Calculated properties

compound & space group & case & functional & remark & result \\
\hline
clean CoSi₂(111) surface with Si–Co–Si trilayer termination & - & C atom (bonded to 3 H and O) of intact adsorbed MeOH, surface coverage 0.91 nm⁻² & RPBE ΔSCF on r2SCAN+rVV10 geometries & its lab check passed, but had no case like this & core-level C 1s binding energy (from the Fermi level, calibrated to one measured line) 286.67 eV \\
the gas-phase reaction MoOCl3 → MoCl3 + O & - & - & PBE0-D3(BJ) & - & Mo-O distance to the leaving ligand in the reactant 1.642 Å; total Wiberg-Mayer bond order to the leaving ligand 2.01; relaxed force constant of the bond that breaks 916 N/m; Bader charge on the leaving ligand in the reactant -0.73 e; electronic dissociation energy to unrelaxed fragments 612 kJ/mol \\
a-InGaZnO₄ at a low density of 5.24 g/cm³ & - & In atom (with a share of the trapped electrons; neighbours O at 2.15, 2.18, 2.31 and 2.35 Å; nearest metal Zn at 2.64 Å; 2.8 Å from the defect) at interstitial H (charge -1; as a hydroxyl; nearest metals Ga at 2.5 Å, In at 2.8 Å, Zn at 3.1 Å, Ga at 3.2 Å and Zn at 5.4 Å) & HSE06 on r2SCAN geometries & such values missed their lab check, which had only other elements; a learned potential made the glass; it may ionize in a larger cell; metals trap two of the electrons, and in HSE06 such forms are almost never as stable as charge +1; includes a lasting rearrangement of the glass & quadrupole coupling C_Q of ¹¹⁵In 294 MHz; field-gradient asymmetry η 0.77 \\
gaseous SiMe2(O2CH) & - & name: (formato)dimethylsilicon & ωB97M-V//ωB97X-D3(BJ) & not checked against measurements & adiabatic electron affinity (the anion is rearranged) 1.48 eV \\
B-Ta2O5 & C2/c & K on Ta's site & r2SCAN & the spin is unsure; this charge state isn't settled & local moment on the K atom (charge +1, in its PAW sphere) 0.00 μB; local moment on the K atom (charge -1, in its PAW sphere) 0.00 μB \\
Li2MgTl & Fm-3m & r2SCAN structure & HSE06 & - & mean Fermi velocity 11.6 ×10⁵ m/s \\
diamond cubic Si & Fd-3m & In on Si's site next to interstitial O, charge 0, spin 1/2, about Cs symmetry, nucleus: Si with 4 Si at 2.35 to 2.36 Å, 7.47 Å from the atom with the most spin & DD-PBE0 on HSE06 geometries & the isotropic part lacks core polarization & isotropic ²⁹Si hyperfine coupling a -22.2 MHz; axial ²⁹Si hyperfine coupling b (A∥ = a + 2b) -3.52 MHz \\
clean m-HfO₂(1̄11) & - & etch step CH2F2(g) → CH2F (on 1 Hf and 1 O) + F (on 1 Hf) (CH2F2 breaking its C-F bond), in-plane supercell area: 1.31 nm2 & r2SCAN+rVV10 & - & zero-point correction to the activation barrier (from the adsorbed state) -0.06 eV; zero-point correction to the transition-state energy (relative to the separated reactants) 0.00 eV; zero-point correction to the adsorption energy before reaction 0.05 eV; zero-point correction to the reaction energy (from the separated reactants to the product) 0.02 eV \\
clean NiAl(110) surface & - & surface Al atom (bonded to 6 Ni and 4 Al, and to O of the adsorbate; 0.1 Å above the adsorbate-free surface's top heavy atom; one of 2 alike) beside intact adsorbed HCOOH, surface coverage 1.08 nm⁻² & r2SCAN on r2SCAN+rVV10 geometries & - & Bader charge of Al (ground state) 1.89 e; Bader charge of Al (with the core hole, counting its charge) 0.62 e; range of the initial-state Al 2p3/2 shifts over the like atoms (highest less lowest) 0.25 eV \\
a parallel bilayer of WS2 sliding from AbA BcB to AbA CaC stacking & - & under a vertical pressure of 2 GPa, sites lettered from the bottom, anions in capitals & LDA & not checked against measurements & energy of a shear domain wall (Frenkel-Kontorova model) 1.464 eV/nm; energy of a tensile domain wall (Frenkel-Kontorova model) 2.319 eV/nm; width of a tensile domain wall (Frenkel-Kontorova model) 4.66 nm \\
low quartz (SiO₂) & - & As_Si–Ge_Si pair, charge 0, spin 1/2, about C1 symmetry, nucleus: O with 1 Si at 1.63 Å and 1 As at 1.81 Å, 1.81 Å from the atom with the most spin & r2SCAN on HSE06 geometries & this charge is never the stable one; in a test radical the isotropic part was over 25% off the all-electron value & isotropic ¹⁷O hyperfine coupling a -115 MHz; axial ¹⁷O hyperfine coupling b (A∥ = a + 2b) -43.6 MHz \\
2H-WSe₂ & - & P_Se–V_Se pair, 2H polytype, experimental lattice constants, charge state -1 & r2SCAN & - & Bader charge of Se (one atom 3.8 Å from the defect's centre) -0.55 e; Bader charge of W (one atom 3.8 Å from the defect's centre) 1.05 e; Bader charge of Se (mean over 2 atoms 4.2 Å from the defect's centre) -0.57 e; Bader charge of Se (mean over 2 atoms 4.3 Å from the defect's centre) -0.55 e; Bader charge of Se (one atom 4.8 Å from the defect's centre) -0.57 e; Bader charge of Se (one atom 4.9 Å from the defect's centre) -0.56 e \\
an isolated pair of neutral Cl and Ag atoms & - & lowest electronic state found, relative to the separate atoms & scalar-relativistic LDA & not checked against measurements & interaction energy (1.2 Å apart) 41.96 eV; interaction energy (1.3 Å apart) 25.88 eV; interaction energy (1.4 Å apart) 15.25 eV; interaction energy (1.5 Å apart) 8.176 eV; interaction energy (1.6 Å apart) 3.495 eV; interaction energy (1.8 Å apart) -1.494 eV \\
proton bound to O at the 180° domain wall on (100) in tetragonal BaTiO3 & - & strained to match SrTiO₃ in a and b, defect carrying charge +1 at (0.5, 0, 0.5) in units of the non-polar parent's lattice vectors, sheet density of one defect per 65 Å² of wall & r2SCAN+rVV10 & not checked against measurements; uncorrected for its images' field, which can attract the wall & binding energy to the wall (positive if they attract) 0.010 eV; size of its energy difference between the two domains 0.000 eV \\
GaF₂(OH)(g) dissociating to GaF₂(g) and OH(g) & - & - & ωB97M-V//ωB97X-D3(BJ) & not checked against measurements & bond dissociation energy at 0 K 4.17 eV \\
threefold-coordinated C atom (Si_3≡C•) near the interface of SiO₂ on polar 4H-SiC faces & - & 0.8 Å into the 4H-SiC from interface 2, the C face, (000-1), of 4H-SiC against SiO2, total charge 0, reaction: C-H + H2O → C-OH + H2 & HSE06 + transition-state theory with a kT/h prefactor & one path at one site in one model; an end point may not be fully relaxed; more than one step, with one saddle converged; not checked against measurements & log10 of the zero-point-corrected forward rate per second (at 125 °C) -40.7; log10 of the zero-point-corrected forward rate per second (at 400 °C) -18.6 \\
aqueous half-reaction [Sn(OH)2(H2O)4]²⁺ + 2 H⁺ + 2 e⁻ ⇌ [Sn(H2O)5]²⁺ + H2O & - & - & ωB97M-V/SMD//B3LYP-D4 with no outer waters & this method missed its lab check; the method's mean absolute error on like measurements is 0.49 V & standard reduction potential vs SHE 0.52 V \\
the reaction BHF2* → BHF* + F* on Ir(211) & - & - & rev-vdW-DF2 & this method missed its lab check; only an estimate, as no saddle converged & activation barrier from the adsorbed reactant 0.36 eV; energy of the transition state relative to the gas-phase reactant 0.14 eV \\
H/Si₀.₅Ge₀.₅(100)-(2×1) with two H per dimer (one on each atom) & - & gain peak (mostly the Ge-H stretch of GeH bonded to Ge and two Si) in the infrared difference spectrum (after less before, reacting groups only, field normal to the surface, 20 cm-1 line width) of the step Si-H* + MoO2Cl2 → Si-MoO2Cl* + HCl, slab model with a cell area of 1.2 nm² & r2SCAN+rVV10 & one random arrangement of the alloy; the product may have lower forms & harmonic wavenumber 2094 cm-1 \\
gas-phase dissociative electron attachment e⁻ + Si(CH2Ph)(OMe)3 → Si(OMe)3⁻ + CH2Ph & - & - & r2SCAN-D4//ωB97X-D3(BJ) & not checked against measurements & thermochemical threshold energy at 0 K 2.03 eV \\
the reaction CO2* → CO* + O* on Ru(10-15) precovered with 8.9 O per nm² & - & 1.35 nm² cell & optB88-vdW//rev-vdW-DF2 & not checked against measurements; the layer rearranges into a higher form than its reference, and a lower one may exist; the search may have missed a lower arrangement of the layer & reaction energy (each species adsorbed separately) 0.26 eV \\
clean (110) surface of tungsten & - & reaction Hf(NEtMe)4 → C12H31HfN4* + H* (by C-H scission; Hf(NEtMe)4 = tetrakis(ethylmethylamido)hafnium) at a full inhibitor layer of ethanol (bound by EtOH → C2H5O* + ½ H2; 6.7 per nm²), 1.48 nm² supercell, gas pressure 10 Pa & transition-state theory on rev-vdW-DF2//r2SCAN+rVV10 & not checked against measurements; an unconfirmed saddle; the inhibitors move aside, over an unknown barrier; with estimated vibrations & Arrhenius activation energy of the reaction from the adsorbed state (250 °C) 2.48 eV; log10 of the rate constant of the reaction from the adsorbed state in s⁻¹ (250 °C) -14.5; log10 of the reverse rate constant in s⁻¹ (250 °C) 2.5; log10 of the reaction probability per collision (250 °C) -29.7 \\
gaseous GeHMeCl2 & - & name: dichloro(methyl)germane & B2GP-PLYP-D3(BJ)//ωB97X-D3(BJ) & not checked against measurements & vertical ionization energy 10.97 eV; adiabatic ionization energy 10.56 eV; adiabatic electron affinity 0.72 eV; anion vertical detachment energy 2.77 eV \\
gas-phase reaction Al(NMe2)3 + H2O → Al(NMe2)2(OH) + HNMe2 & - & - & transition-state theory on r2SCAN-D4//PBE0-D3(BJ) & not checked against measurements; the saddle lies below the separated products; the reactants first form a complex; the barrier from the reactants' complex may be much higher; at the collision or kT/h limit & log10 of the rate per molecule in s⁻¹ under 100 Pa of the co-reactant (300 °C) 6.9; log10 of the rate per molecule in s⁻¹ under 100 Pa of the co-reactant (400 °C) 6.9 \\
gas-phase dissociative ionization e⁻ + AlCpH → AlH + Cp⁺ + 2 e⁻ & - & - & B2GP-PLYP-D3(BJ)//ωB97X-D3(BJ) & not checked against measurements & thermochemical threshold energy at 0 K 10.34 eV \\
film of SiO₂ on (001) Si₀.₅Ge₀.₅ fully strained to Si & - & Ge atom (bonded to 1 B at 2.08 Å, 2 Si at 2.43 to 2.44 Å and 1 Ge at 2.45 Å; bonded to the added B; 2.0 Å into the Si0.5Ge0.5 from the interface) at a Si dangling bond (backed by two Si and one Ge, a centre of the Pb family) with B in place of the Si (charge 0; 1.2 Å into the Si0.5Ge0.5 from the interface) in a stack & PBEsol ΔSCF on HSE06 geometries & atoms' shifts narrowly missed their lab check; one small model of the interface; the alloy is an ordered stand-in & core-level Ge 2p binding-energy shift (relative to the mean line inside the Si0.5Ge0.5 without the defect) -0.11 eV; initial-state part of the Ge 2p shift (relative to the mean line inside the Si0.5Ge0.5 without the defect) -0.16 eV; final-state (screening) part of the Ge 2p shift (relative to the mean line inside the Si0.5Ge0.5 without the defect) 0.05 eV \\
gas-phase dissociation Ru(CO)4(PMe3) → Ru(CO)4 + PMe3 & - & - & r2SCAN-D4//ωB97X-D3(BJ) & not checked against measurements & bond dissociation energy at 0 K 2.02 eV \\
CaF₂ & #225 & vanadium substituting for Ca & r2SCAN & this charge state isn't settled & Bader charge of the V atom (defect charge -2) 0.36 e \\
H adatom on Cu(111) & - & - & rev-vdW-DF2 & this method missed its lab check & formation energy (against H2(g)) -0.20 eV \\
a-GaZnO (Ga:Zn = 1:5) & - & Zn atom (bonded to 3 O; 2.77 Å from the defect) at interstitial H (charge +1; as a hydroxyl; nearest metals Zn at 2.4 Å, Zn at 2.4 Å, Zn at 2.6 Å, Zn at 2.8 Å and Zn at 2.8 Å) & HSE06 on r2SCAN geometries & such values missed their lab check; a learned potential made the glass; includes a lasting rearrangement of the glass & quadrupole coupling C_Q of ⁶⁷Zn 56.0 MHz \\
HfCl₄ adsorbed on HfN(100) exposing both Hf and N atoms & - & - & r2SCAN+rVV10//rev-vdW-DF2 & the same calculation in rev-vdW-DF2 missed its lab check; the program warned about an electronic state & adsorption energy (negative if bound) -4.99 eV; formation energy (against Hf(s), HCl(g) and H2(g)) -10.84 eV \\
clean TiN(100) surface & - & reaction MoCl5 → MoCl4* + Cl* at a full inhibitor layer of butanal (bound by butanal → C4H7O* + ½ H2; 5.6 per nm²), less one molecule per cell,, 1.78 nm² periodic slab model & rev-vdW-DF2//r2SCAN+rVV10 & not checked against measurements; from a constrained structure, not a true saddle; its electronic state is in doubt; the adsorbed precursor is ionized, so this holds only at about one per cell & activation barrier (from the adsorbed state) 0.66 eV \\